We ran GGA-PBEsol on S substituting for P (next to 1 Al, 2 Ga and 1 In) in InGa4Al3P8 (P-42m) (1 in 16) and found that its substitution energy is 0.23 eV.

We ran r2SCAN+SOC on Si substituting for Te in wurtzite CdTe (P63mc) (1 in 18) (remark: doubtful: it includes the strain energy of another functional's geometry) and found that its substitution energy is 3.61 eV.

When silicon at the oxygen position (site 1 of 2) in hexagonal BaFeO3 (1 in 18) is calculated with GGA-PBEsol (remark: doubtful), the substitution energy is 2.03 eV.

We ran GGA-PBEsol on germanium at the cobalt position in fluorite-type cobalt disilicide (Fm-3m) (1 in 8) and found that its substitution energy is 2.65 eV.

We ran GGA-PBEsol on silicon at the germanium position in Ta2Ge (Pnma) (1 in 8) and found that its substitution energy is -0.59 eV.

We ran BEEF-vdW on copper at the nickel position in nickel(II) orthosilicate spinel (1 in 8) (remark: doubtful: it includes the strain energy of another functional's geometry) and found that its substitution energy is 0.90 eV.

We ran WC on tantalum at the zirconium position (site 4 of 4) in Sr4Zr4O11 (P1) (1 in 8) (remark: doubtful: it includes the strain energy of another functional's geometry) and found that its substitution energy is 2.31 eV.

We ran r2SCAN+D3(BJ) on antimony at the arsenic position in aluminum arsenide (P42/mnm) (1 in 16) (remark: doubtful: it includes the strain energy of another functional's geometry) and found that its substitution energy is 1.02 eV.

When niobium at the molybdenum position in W2MoAl (Ama2) (1 in 8) is calculated with GGA-PBEsol, the substitution energy is -0.07 eV.

We ran LDA on carbon at the silicon position in wadsleyite (magnesium orthosilicate) (Imma) (1 in 8) (remark: doubtful: it includes the strain energy of another functional's geometry) and found that its substitution energy is 6.31 eV.

We ran PBEsol+D3 on antimony at the tellurium position in CuInSTe (Cc) (1 in 8) (remark: doubtful: it includes the strain energy of another functional's geometry) and found that its substitution energy is 0.94 eV.

We ran GGA-PBEsol on lead at the bismuth position in Ti6NbBi (Amm2) (1 in 4) and found that its substitution energy is 0.24 eV.

We ran LDA on gallium at the boron position (next to 1 As and 3 P) in Al3B3P4As2 (Cm) (1 in 6) (remark: doubtful: it includes the strain energy of another functional's geometry) and found that its substitution energy is -1.16 eV.

When antimony at the tin position in CaBi2SnO6 (R3) (1 in 4) is calculated with LDA, the substitution energy is 2.23 eV.

When vanadium at the niobium position in NbMnFeAl (F-43m) (1 in 8) is calculated with GGA-PBEsol, the substitution energy is -0.07 eV.

We ran GGA-PBEsol on phosphorus at the oxygen position in CuBiO2 (Immm) (1 in 16) and found that its substitution energy is 3.89 eV.